reaction Ru(EtCp)2* → Ru(cyclo[C(CHCH3)CHCHCHCH])(EtCp)* + H* on Ru(0001) precovered with 3.8 CO per nm², slab cell with a surface area of 1.59 nm² / harmonic transition-state theory on r2SCAN+rVV10//rev-vdW-DF2 (remark: the same calculation in rev-vdW-DF2 missed its lab check on clean surfaces' barriers; any barrier to entering the layer is left out; may be too fast, as any rise to the separated fragments isn't counted) / log10 of the reaction probability per collision from the gas (300 °C, if the layer doesn't block it) 0.0
HCOOH(ads) → CHOH(ads) + O(ads) on Mo(110) at a N(CH<sub>3</sub>)<sub>2</sub> precoverage of 4.5 nm⁻², slab cell with a surface area of 1.12 nm² / harmonic transition-state theory on rev-vdW-DF2 (remark: this method missed its lab check on clean surfaces' barriers; the layer rearranges into a higher form than its reference, and a lower one may exist; any barrier to entering the layer is left out) / log10 of the reaction probability per collision from the gas (300 °C, if the layer doesn't block it) 0.0
surface reaction HCOOH* → HCO* + OH* on Ir(111) precovered with 1.9 (Cp)/nm², slab cell with a surface area of 1.61 nm² / harmonic transition-state theory on r2SCAN+rVV10//rev-vdW-DF2 (remark: the same calculation in rev-vdW-DF2 missed its lab check on clean surfaces' barriers; the layer has a lower arrangement that the search missed; any barrier to entering the layer is left out) / log10 of the reaction probability per collision from the gas (300 °C, if the layer doesn't block it) -0.2
reaction Rh(CH2CHCHCH2)(Cp)* → Rh(cyclo[CCHCHCHCH])(CH2CHCHCH2)* + H* on Rh(211) precovered with 7.9 O per nm², slab cell with a surface area of 1.78 nm² / harmonic transition-state theory on RPBE//rev-vdW-DF2 (remark: the surface itself rearranges; the layer rearranges into a higher form than its reference, and a lower one may exist; may be too fast, as any rise to the separated fragments isn't counted) / log10 of the reaction probability per collision from the gas (300 °C, if the layer doesn't block it) -19.7